Simulation summary

PBEsol gives hexagonal HgSSeZn [P6_3mc, #186] a Hill-averaged shear modulus GH of 21.17 GPa, a Hill Young's modulus EH of 57.04 GPa, a c11 of 89.84 GPa, a c12 of 50.44 GPa and a c13 of 42.80 GPa.
PET-OMat-S (machine-learned potential) predicts that trigonal C4SiTaV2 [P3m1, #156] (biaxially strained by +2% in the (10-10) plane) has a strain-induced change in total energy of 9.411 meV per atom and a mean in-plane normal stress in the tension-positive convention of 6.354 GPa.
LDA gives K2HgSiSe4 [I-42m] a mean atomic volume of 25.0 Å³/atom.
rVV10 gives HfZr2S2Se4 [P3m1] a mean atomic volume of 24.9 Å³/atom.
rev-vdW-DF2 gives Ca5As7P [Cm] (remark: doubtful: it includes the strain energy of another functional's geometry) a formation energy referenced to the C2/m phases of Ca5P8 and Ca5As8 of -5.945 meV per atom.
r2SCAN+rVV10 predicts that tetragonal MoO4Zn [I4_1/a, #88] has an enthalpy of formation of -1.95 eV atom⁻¹. In the lab, MoO4Zn (P-1) shows a formation enthalpy of -1139.7 kJ/mol.
PBEsol predicts that PbCdSSe [R3m] has a mean atomic volume of 23.8 Å³/atom.
r2SCAN gives hexagonal CoIrV [P6_3/mmc, #194] (biaxially strained by +1.5% in the (0001) plane) a cell parameter a of 4.099 Å, a c lattice constant of 5.180 Å, a density of 13.31 g/cm^3, a mean nearest-neighbour distance of 2.441 Å, a minimum first-shell coordination distance d_min of V of 2.367 Å and a longest center-to-vertex distance in the V coordination polyhedron of 2.698 Å.